ZB gallium arsenide, nearest-neighbor O$_{\mathrm{As}}$–H$_{\mathrm{i}}$ pair, charge +2, Cs symmetry, local vibrational mode: the 4th highest of 5; DFT-r2SCAN; fraction of the mode's kinetic energy localized on the defect's O atom: 0.85; fraction of the mode's kinetic energy on a Ga atom 2.05 Å from the defect's O atom: 0.04; fraction of the mode's kinetic energy localized on the defect's H atom: 0.03; fraction of the mode's kinetic energy on a Ga atom 2.06 Å from the defect's O atom: 0.03; angular deviation from ⟨110⟩ of the motion of the oxygen atom in the defect: 1 deg
zincblende SiGe (space group F-43m), nearest-neighbor P$_{\mathrm{Ge}}$–O$_{\mathrm{i}}$ pair, an ordered alloy, charge +1, Cs symmetry, local vibrational mode: the 2nd highest of 7; DFT-r2SCAN; fraction of the mode's kinetic energy on a Si atom 1.60 Å from the defect's O atom: 0.41; fraction of the mode's kinetic energy localized on the defect's O atom: 0.34; fraction of the mode's kinetic energy on a Ge atom 1.80 Å from the defect's O atom: 0.16; fraction of the mode's kinetic energy localized on the defect's P atom: 0.04; angular deviation from ⟨110⟩ of the motion of the oxygen atom in the defect: 17 deg
wurtzite gallium nitride, nearest-neighbor Ca$_{\mathrm{Ga}}$–Be$_{\mathrm{i}}$ pair, charge +1, C1 but nearly Cs symmetry, local vibrational mode: the 6th highest of 9 found about its light atoms, in a phonon gap; DFT-r2SCAN (remark: further local modes may be missing); fractional contribution to the kinetic energy of the mode from one nitrogen atom located 1.68 Å from the defect beryllium: 0.23; fractional contribution to the kinetic energy of the mode from one nitrogen atom located 1.67 Å from the defect beryllium: 0.20; fraction of the mode's kinetic energy localized on the defect's Be atom: 0.14; fractional contribution to the kinetic energy of the mode from one nitrogen atom located 1.59 Å from the defect beryllium: 0.08; fraction of the mode's kinetic energy on a Ga atom 2.20 Å from the defect's Be atom: 0.06; normalised kinetic energy distribution (KED) weight of the N atom contributing more to the mode out of 2 nearby: 0.05
alpha-Al2O3 (space group R-3c), C on Al's site next to Y on Al's site, charge +2, C1 symmetry, local vibrational mode: the 2nd highest of 3; DFT-r2SCAN; fraction of the mode's kinetic energy localized on the defect's C atom: 0.75; fractional contribution to the kinetic energy of the mode from one oxygen atom located 1.30 Å from the defect carbon: 0.12; fraction of the mode's kinetic energy on an O atom 1.29 Å from the defect's C (larger fraction of 2 such atoms): 0.07; fractional contribution to the mode's kinetic energy from the smaller contributor of 2 oxygen atoms 1.29 Å from the defect's carbon: 0.04; angle between the c axis and the displacement of the defect C atom: 89 deg
wurtzite zinc oxide (space group P6$_{3}$mc), nearest-neighbor Ag$_{\mathrm{Zn}}$–Li$_{\mathrm{i}}$ pair, charge 0, Cs symmetry, local vibrational mode: the 2nd highest of 6; DFT-r2SCAN (remark: may lie within the host's longitudinal optical band); fractional contribution to the kinetic energy of the mode from one oxygen atom located 1.83 Å from the defect lithium: 0.32; fractional contribution to the kinetic energy of the mode from one oxygen atom located 1.82 Å from the defect lithium: 0.31; fraction of the mode's kinetic energy localized on the defect's Li atom: 0.16
rhombohedral lanthanum aluminate, nearest-neighbor N$_{\mathrm{O}}$–Si$_{\mathrm{Al}}$ pair, charge +4, C1 symmetry, local vibrational mode: the 2nd highest of 5 found about its light atoms; DFT-r2SCAN; fraction of the mode's kinetic energy localized on the defect's Si atom: 0.37; proportion of the vibrational mode's kinetic energy carried by an O neighbour 1.60 Å away from the Si of the defect (greatest share of 3 such neighbours): 0.26; mode kinetic energy fraction on O at 1.60 Å from the defect Si atom (2nd highest value among 3 such neighbors): 0.24; fraction of the mode's kinetic energy on an O atom 1.60 Å from the defect's Si (3rd largest fraction among 3 such atoms): 0.10; angle between the c axis and the displacement of the defect Si atom: 75 deg
cubic diamond (carbon), nearest-neighbor B$_{\mathrm{C}}$–C$_{\mathrm{i}}$ pair, charge 0, C1 but nearly Cs symmetry, local vibrational mode: the 2nd highest of 2, mainly a stretch of C-C; DFT-r2SCAN; fractional contribution to the mode kinetic energy from one C neighbor 1.35 Å from the defect's C: 0.50; fractional contribution to the mode kinetic energy from one C neighbor 1.25 Å from the defect's C: 0.22; fraction of the mode's kinetic energy localized on the defect's C atom: 0.21; angular deviation from ⟨110⟩ of the motion of the carbon atom in the defect: 14 deg
zircon-type hafnium silicate, nearest-neighbor Si$_{\mathrm{Hf}}$–Si$_{\mathrm{Hf}}$ pair, charge +3, C1 symmetry, local vibrational mode: the 2nd highest of 4 found about its light atoms, in a phonon gap; DFT-r2SCAN (remark: further local modes may be missing); E$_{kin}$(atom)/E$_{kin}$(mode) for the other of the two Si atoms in the defect: 0.18; normalised kinetic energy distribution (KED) weight of the Si atom contributing more to the mode out of 2 nearby: 0.17; fractional contribution to the kinetic energy of the mode from one oxygen atom located 1.68 Å from the defect silicon: 0.14; fractional contribution of a nearby silicon atom to the kinetic energy of the mode (lesser of 2 such contributions): 0.10; kinetic energy fraction of the mode localized on an O atom near the defect: 0.09; fraction of the mode's kinetic energy on an O atom 1.60 Å from the defect's Si (larger fraction of 2 such atoms): 0.06
zincblende indium phosphide (space group F-43m), nearest-neighbor O$_{\mathrm{P}}$–Si$_{\mathrm{In}}$ pair, charge 0, Cs symmetry, local vibrational mode: the 2nd highest of 8, an asymmetric P-Si-P stretch; DFT-r2SCAN; fraction of the mode's kinetic energy localized on the defect's Si atom: 0.63; greater of the fractional contributions to the mode kinetic energy from the 2 P neighbours 2.30 Å away from the Si of the defect: 0.17; mode KE fraction on one P at 2.30 Å from defect Si (lower of 2 values): 0.17; angular deviation from ⟨110⟩ of the motion of the silicon atom in the defect: 0 deg
cubic yttrium oxide (space group Ia-3), nearest-neighbor Si$_{\mathrm{Y}}$–Vac$_{\mathrm{O}}$ pair, charge +1, C1 symmetry, local vibrational mode: the highest of 3; DFT-r2SCAN; fraction of the mode's kinetic energy localized on the defect's Si atom: 0.29; fraction of the mode's kinetic energy on an O atom 1.73 Å from the defect's Si (larger fraction of 2 such atoms): 0.23; fractional contribution to the mode's kinetic energy from the smaller contributor of 2 oxygen atoms 1.73 Å from the defect's silicon: 0.21; kinetic energy fraction of the mode localized on an O atom near the defect: 0.02; angular deviation from ⟨110⟩ of the motion of the silicon atom in the defect: 11 deg
ferroelectric orthorhombic hafnium oxide, nearest-neighbor N$_{\mathrm{O}}$–N$_{\mathrm{O}}$ pair, charge +3, at a 3-fold site of O and a 4-fold site of O, C1 symmetry, local vibrational mode: the only one, mainly a stretch of N-N; DFT-r2SCAN; fractional contribution of one of the defect's two nitrogen atoms to the kinetic energy of the mode: 0.52; E$_{kin}$(atom)/E$_{kin}$(mode) for the other of the two N atoms in the defect: 0.48
bixbyite indium oxide (space group Ia-3), nearest-neighbor Si$_{\mathrm{In}}$–O$_{\mathrm{i}}$ pair, charge +2, C1 symmetry, local vibrational mode: the 3rd highest of 5; DFT-r2SCAN; fractional contribution to the kinetic energy of the mode from one oxygen atom located 1.77 Å from the defect silicon: 0.35; fractional contribution to the kinetic energy of the mode from one oxygen atom located 1.78 Å from the defect silicon: 0.21; fraction of the mode's kinetic energy localized on the defect's Si atom: 0.18; fraction of the mode's kinetic energy localized on the defect's O atom: 0.05; fractional contribution to the kinetic energy of the mode from one oxygen atom located 1.91 Å from the defect silicon: 0.05; fractional contribution to the kinetic energy of the mode from one oxygen atom located 1.93 Å from the defect silicon: 0.04